First-principles data

LaZnSi in P6_3/mmc, #194, Li_Zn, substituted fraction x = 1/12 by r2SCAN+SOC => DOS within ~0.4 eV of E_F 0.559 states/eV per atom